{"compound": "gaseous TiCl3(OCH2CF3)", "system": "name: trichloro(2,2,2-trifluoroethoxo)titanium", "method": "ωB97X-D3(BJ)", "r(Ti-Cl) (center to ligand) [Å]": 2.169, "Ti–O distance [Å]": 1.737, "Cl–Ti–Cl angle [°]": 110, "min ∠Cl-Ti-O [°]": 108, "max. bond angle Cl-Ti-O [°]": 109}
{"compound": "an O vacancy in amorphous InGaZnO4 of low density (5.24 g/cm³)", "method": "DD-PBE0 + transition-state theory with r²SCAN prefactors", "remark": "a learned potential made the glass; not checked against measurements", "sample-to-sample standard deviation of the diffusion activation energy, charge +2, 100–400 °C [eV]": 0.26}
{"compound": "dimerized Si(100) slab (2×1 reconstruction, one terminal H per dimer atom)", "system": "band of the rock of CH3 bonded to C (mixed with the N-C stretch of CH3 bonded to N; the lower in wavenumber of 2 such; one mode per cell) at the reacting site after the step Si-H* + Hf(NEtMe)4 → Si-NEtMe* + HfH(NEtMe)3, 1.2 nm² supercell", "method": "r²SCAN+rVV10", "remark": "the product may have lower forms", "participation of the named motion in the band [%]": 22}
{"compound": "electron-impact cracking of FeCl(CO) gas to Fe(CO)⁺ + Cl + 2e⁻", "method": "CCSD(T)//ωB97X-D3(BJ)", "remark": "not checked against measurements", "reaction threshold energy from thermochemistry at 0 K [eV]": 11.63}
{"compound": "isolated Ru adatom on Cu(111) under 1.5% biaxial tensile strain", "method": "DFT (PBEsol)", "remark": "not checked against measurements", "adatom migration barrier for hopping in the most favorable direction [eV]": 0.018}
{"compound": "a bilayer of GaSe-type In2SSe (Se-In-In-S from the bottom) on InSe in AbbA CbbC stacking", "system": "sites lettered from the bottom, anions in capitals, strained to a common lattice", "method": "HSE06 on r²SCAN+rVV10 geometries", "remark": "not checked against measurements", "valence band edge vs. the vacuum level above the top surface (at 0.19 of the way along Γ→K) [eV]": -6.398, "layer-projected weight of the valence band maximum (VBM) on layer 1 from the bottom [%]": 50, "layer-projected weight of the valence band maximum (VBM) on layer 2 from the bottom [%]": 50, "energy of the conduction band bottom at the zone centre with the top-side vacuum level set to zero [eV]": -4.477, "contribution of layer 1 from the bottom to the conduction band minimum [%]": 34, "contribution of layer 2 from the bottom to the conduction band minimum [%]": 66}
{"compound": "isolated Kr⁰–Lu⁰ atom pair", "system": "lowest state found, referenced to the free atoms", "method": "scalar-relativistic PBE0", "remark": "not checked against measurements", "interatomic potential energy U(r) at r = 2.4 Å [eV]": 1.447, "interatomic potential energy U(r) at r = 2.6 Å [eV]": 0.789, "interatomic potential energy U(r) at r = 2.8 Å [eV]": 0.446, "interatomic potential energy U(r) at r = 3 Å [eV]": 0.258, "interatomic potential energy U(r) at r = 3.25 Å [eV]": 0.129, "interatomic potential energy U(r) at r = 3.5 Å [eV]": 0.060}
{"compound": "pristine Ru(0001)", "system": "C atom (in C4H10NSi; bonded to 2 H, N and C; one of 2 alike) of reacted SiH3(NEt2) (split into C4H10NSi (on Ru) and 3 × H (on Ru)), θ = 0.99 nm⁻²", "method": "RPBE ΔSCF on r²SCAN+rVV10 geometries", "remark": "its lab check passed, but had no case like this; other products may be lower", "C 1s BE (vs. E_F, one-point calibration to experiment) [eV]": 285.34}
{"compound": "α-quartz SiO2", "space_group": "P3221", "system": "C on Si's site next to F on O's site, charge 0, C1 symmetry, local vibrational mode: the 2nd highest of 4, mainly a stretch of Si-F, in a phonon gap", "method": "r2SCAN meta-GGA", "kinetic energy distribution (KED) fraction for the F atom in the defect": 0.47, "kinetic energy fraction of the mode localized on a Si neighbor at 1.58 Å from the defect F": 0.42, "vibration angle of the defect's F atom with respect to the c-axis [°]": 44}
{"compound": "product complex for the gas-phase ligand-exchange reaction BCl3 + AlH3 → BHCl2 + AlH2Cl", "system": "spin multiplicity 1", "method": "ωB97X-D3(BJ)", "r(Al–Cl) for the bond made in the reaction [Å]": 2.08, "Al-Cl MBO (bond formed on reaction)": 1.22}
{"compound": "gas-phase reaction Al(nPr)Cl2 → AlCl2 + nPr", "method": "PBE0-D3(BJ)", "remark": "not checked against measurements", "bond dissociation enthalpy (BDE) at 298 K [kJ mol⁻¹]": 316.3, "reaction entropy at 298 K and 1 bar [J/(mol K)]": 179}
{"compound": "Al_6 on clean Ti-terminated TiN(111)", "system": "lowest-lying isomer found, unreacted with the support", "method": "RPBE", "remark": "the same calculation in r2SCAN+rVV10 missed its lab check; a larger cell may hold a lower, longer shape; the program warned about an electronic state; the slab's magnetism may be an artefact", "per-atom dissociation energy of the supported cluster into isolated adatoms [eV]": 0.58, "dissociation energy for loss of one atom as an isolated adatom [eV]": 0.95}
{"compound": "an N dangling bond (backed by three Ga) near the interface of Si3N4 on the polar faces of Al0.25Ga0.75N", "system": "0.9 Å into the Al0.25Ga0.75N from interface 2, the N face, (000-1), of Al0.25Ga0.75N against Si3N4, total charge +1, reaction: N-H + H on an anion → bare N + H2", "method": "HISS", "remark": "one path at one site in one model; not checked against measurements", "initial-state energy relative to an isolated neutral dangling bond, gas-phase H2 and a hole at the valence-band maximum of Al0.25Ga0.75N [eV]": -6.19}
{"compound": "aqueous conversion of [Ni(C3H2O4)(OH)(H2O)3]⁻ (octahedral, triplet, ligand bound by 2 carboxyl O) to [Ni(C3H2O4)(OH)(H2O)2]⁻ (square pyramidal, triplet, ligand bound by 2 carboxyl O)", "system": "balanced by liquid water; ligand, in any protonation state: malonate", "method": "r²SCAN-D4/SMD//B3LYP-D4 with no outer waters", "remark": "not checked against measurements", "ΔG°(25 °C) [kJ mol⁻¹]": 10.5}
{"compound": "the reaction Al(N(CH3)2)Cl2* → Al(N(CH3)2)Cl* + Cl* on Al-terminated RuAl(100)", "method": "r²SCAN+rVV10//rev-vdW-DF2", "remark": "this method puts whole depositions too far uphill", "reaction energy with each species adsorbed separately [eV]": 0.69}
{"compound": "gaseous BMe3", "system": "name: trimethylborane", "method": "B2GP-PLYP-D3(BJ)//ωB97X-D3(BJ)", "first vertical ionization energy [eV]": 10.84, "adiabatic ionization energy (AIE) [eV]": 9.80}
{"compound": "bare W(110) surface", "system": "reaction HfCp(NMe2)3 → Hf(C5H5)(NMe2)2* + NMe2* (HfCp(NMe2)3 = (cyclopentadienyl)tris(dimethylamido)hafnium) at a full inhibitor layer of ethanol (bound by EtOH → C2H5O* + ½ H2; 6.7 per nm²), less one molecule per cell,, 1.48 nm² surface unit cell", "method": "rev-vdW-DF2//r²SCAN+rVV10", "remark": "not checked against measurements; a product has no bond to the surface, and might desorb; the reference layer relaxed to a lower form", "reaction energy from the separated reactants to the adsorbed products [eV]": 1.50}
{"compound": "copper dialuminide (CuAl2)", "space_group": "I4/mcm", "system": "interstitial sulfur atom (S_i)", "method": "RPBE", "remark": "not checked against measurements", "defect formation energy relative to the lowest-energy S site at the Cu-rich limit where a native defect becomes spontaneous [eV]": 0.15, "defect formation energy relative to the lowest-energy S site at the Al-rich limit where a native defect becomes spontaneous [eV]": 0.00, "defect formation energy relative to the lowest-energy S site, with chemical potentials halfway between their extremes [eV]": 0.00}
{"compound": "isolated Na⁰–Cl⁰ atom pair", "system": "lowest electronic state found, head-on collision, vs. center-of-mass energy", "method": "scalar-relativistic MP2", "remark": "not checked against measurements", "distance of closest approach r_0 at E = 1 eV [Å]": 1.641, "distance of closest approach r_0 at E = 3 eV [Å]": 1.566, "distance of closest approach r_0 at E = 10 eV [Å]": 1.393, "distance of closest approach r_0 at E = 30 eV [Å]": 1.121, "distance of closest approach r_0 at E = 100 eV [Å]": 0.811, "distance of closest approach r_0 at E = 300 eV [Å]": 0.595}
{"compound": "slab model of the tetragonal ZrO2 (110) surface (P42/nmc, free-standing, 6 cation layers)", "system": "hkl in the 3.6 × 3.6 × 5.2 Å cell setting, 1 HF/26 Å² adsorbed on each face", "method": "r²SCAN+rVV10", "remark": "not checked against measurements; it may have no barrier to the lower form; only metastable", "cation interlayer distance d_1,2, counted from the surface and averaged over the two sides of the slab [Å]": 2.607, "cation interlayer distance d_2,3, counted from the surface and averaged over the two sides of the slab [Å]": 2.540, "cation interlayer distance d_3,4, counted from the surface and averaged over the two sides of the slab [Å]": 2.558}
{"compound": "N-for-O substitution in amorphous In-Ga oxide with 1 In to every 1 Ga", "system": "at an O site with original In–O bond lengths of 2.05, 2.06 and 2.09 Å, E_F at the CBM, referenced to ½N2 and ½O2", "method": "HISS", "remark": "a learned potential made the glass; not checked against measurements, and a related check on crystals missed; a single hole may be bound too weakly; one site in one model", "defect formation energy E^f[X^q] for q = 0 [eV]": 4.73}
{"compound": "B1 magnesium monoxide", "system": "carbon-for-oxygen substitution (CO), charge -2, Oh symmetry, local vibrational mode: the only one, 3-fold degenerate", "method": "r2SCAN meta-GGA", "remark": "its lab check passed, but had no case like this", "harmonic frequency [cm-1]": 787, "harmonic LVM frequency (defect carbon as ¹³C instead of ¹²C) [cm-1]": 763}
{"compound": "Ta-substituted SnO2 (P42/mnm, Sn-site dopant fraction x = 4.17%, N_Ta = 1.1×10²¹ cm⁻³)", "system": "periodically repeated neutral dopants, lattice constants fixed at the undoped r2SCAN values, no SOC", "method": "TASK on r²SCAN geometries", "remark": "the same calculation in HSE06 missed its lab check", "calculated shift in bandgap energy from the undoped to the doped crystal (host-like band edges) [eV]": 0.108}
{"compound": "acetone adsorbed on hydroxylated monoclinic HfO2(-111), with 2.3 terminal OH and 2.3 bridging OH per nm²", "system": "molecularly adsorbed at 0.76 per nm²", "method": "r²SCAN+rVV10", "remark": "a bond of the surface opens", "Bader net charge on the adsorbed molecule or its fragments [e]": -0.13, "VL shift upon adsorption [eV]": -0.50}
{"compound": "β-Si3N4(10-10) terminated with 4.5 NH2 and 4.5 NH groups per nm²", "system": "reaction NH2* + H2S → SH* + NH3 (surface group's replacement), surface cell area 1.32 nm²", "method": "transition-state theory on RPBE//r²SCAN+rVV10", "remark": "not checked against measurements", "log₁₀ of the rate of crossing the barrier from the gas, per free site, in s⁻¹, at p = 1 Torr and T = 100 °C": -14.9, "log₁₀ of the rate of crossing the barrier from the gas, per free site, in s⁻¹, at p = 1 Torr and T = 200 °C": -11.5, "log₁₀ of the rate of crossing the barrier from the gas, per free site, in s⁻¹, at p = 1 Torr and T = 300 °C": -9.2, "log₁₀ of the rate of crossing the barrier from the gas, per free site, in s⁻¹, at p = 1 Torr and T = 400 °C": -7.6}
{"compound": "Si0.5Ge0.5(100)-(2×1) slab with one H adsorbed on each atom of the surface dimers", "system": "reaction Ge-H* + SiH2Cl2 → Ge-SiH2Cl* + HCl, 1.22 nm² supercell, gas pressure 10 Pa", "method": "transition-state theory on ωB97M-V//r²SCAN+rVV10", "remark": "r2SCAN+rVV10 missed its lab check on sticking probabilities; one random arrangement of the alloy; with estimated vibrations", "log k (base 10, k in s⁻¹) for the surface reaction from the adsorbed state at 250 °C": -5.8}
{"compound": "cobalt disilicide (CoSi2)", "space_group": "Fm-3m", "system": "Si-rich by 0.2 at.%", "method": "r²SCAN + dilute-defect thermodynamics", "remark": "this method missed its lab check on diffusion in compounds; a lower path may exist", "effective activation energy for diffusion via the Co antisite-vacancy pair at 300 °C (formation + migration) [eV]": 6.92}
{"compound": "metallic rhodium (Rh)", "space_group": "Fm-3m", "system": "Mo solute", "method": "optB86b-vdW on r²SCAN geometries", "remark": "the same calculation in r2SCAN missed its lab check on differences between solutes; this route is in doubt", "equilibrium activation energy for diffusion by the vacancy mechanism, relative to its most stable site [eV]": 4.09}
{"compound": "bare Mo(110)", "system": "reaction Ru(EtCp)(dmpd) → Ru(EtCp)* + dmpd* (Ru(EtCp)(dmpd) = (2,4-dimethylpentadienyl)(ethylcyclopentadienyl)ruthenium), 1.12 nm² cell", "method": "optB88-vdW//r²SCAN+rVV10", "remark": "r2SCAN+rVV10 missed its lab check on barriers; a higher saddle may lie on the way", "apparent barrier (transition state vs. separated reactants) [eV]": -2.46, "maximum barrier from a local minimum on the reaction path [eV]": 0.66}
{"compound": "Ge", "space_group": "Fd-3m", "system": "under a constant hydrostatic tension of 2 GPa, in shear on (111) along [11-2], other stresses relaxed, stress and strain counted from the hydrostatic state", "method": "r2SCAN meta-GGA", "shear-induced dilatation at 1.4% shear strain [%]": 0.0, "shear-induced dilatation at 3.5% shear strain [%]": 0.0, "shear-induced dilatation at 7% shear strain [%]": 0.0, "shear-induced dilatation at 10.5% shear strain [%]": 0.0, "shear-induced dilatation at 14% shear strain [%]": 0.0, "shear-induced dilatation at 17.5% shear strain [%]": -0.2}
{"compound": "dissociation of adsorbed WO2I2 into WO2I* and I* on Si-terminated t-WSi2(112) (tetragonal)", "method": "harmonic transition-state theory on RPBE//rev-vdW-DF2", "remark": "the saddle is mainly another motion than the bond's breaking", "log10(k_rev/s⁻¹) at 300 °C, per site at unit coverages": -0.7, "reactive sticking coefficient at 300 °C (log10)": 0.0}
{"compound": "Ti5Si3", "space_group": "P63/mcm", "system": "Pt migration by the interstitial mechanism", "method": "r2SCAN meta-GGA", "remark": "not checked against measurements", "migration barrier E_m (∥ [001]) [eV]": 0.45, "activation energy for migration in three dimensions [eV]": 2.87, "solution energy at the highest saddle point, relative to bulk Pt [eV]": 0.64}